NbTe3 [Cmcm] was studied in r2SCAN+rVV10, where its bare Drude plasma energy equals 3.15 eV, its lowest of the three principal unscreened plasma energies equals 1.47 eV, its energy of the lowest plasmon mode equals 18.80 eV, its solar energy absorption of an opaque layer equals 53 %, its visible light transmittance of a 10 nm film equals 21 % and its hyperbolic bandwidth equals 0.36 eV.
tetragonal EuNi₂Sb₂ [I4/mmm, tetragonal] was studied in r2SCAN, where its volume scaling exponent of the magnetic moment equals 0.02 and its modulus of hydrostatic compression equals 80.2 GPa.
Mg4AuSn [R-3m] was studied in r2SCAN, where its imaginary part of the dielectric constant due to interband transitions at 3 eV equals 29 and its imaginary part of the dielectric constant due to interband transitions at 5 eV equals 3.5.
Within r2SCAN+rVV10 shifted to the HSE06 gap, orthorhombic IIn₃Te₃ [Pnma, orthorhombic] is found to have a static refractive index n(0) of 2.82, an ion-clamped dielectric constant of 7.97, a refractive index at a wavelength of 589 nm of 3.38, a birefringence Δn at long wavelengths of 0.063, a birefringence at a wavelength of 589 nm of 0.222 and a direct-transition absorption onset at α = 1 × 10⁴ cm⁻¹ of 2.12 eV.
orthorhombic Cu₄Ge₄Y₃ [Immm, orthorhombic] was studied in r2SCAN, where its mean interband ε″ (800–2500 nm) equals 31.
triclinic Cl₄KRu [P1̄, triclinic] was studied in HSE06, where its theoretical bandgap energy equals 1.85 eV.
Within r2SCAN, monoclinic KNiS₃Ti [P2₁/m, monoclinic] is found to have a magnetic moment per atom of 0.00 μ_B/atom.
Mn2TeSe3 [Pm] was studied in r2SCAN+rVV10, where its average Bader charge of Mn equals 1.07 e, its average Bader charge of Te equals -0.24 e and its average Bader charge of Se equals -0.63 e.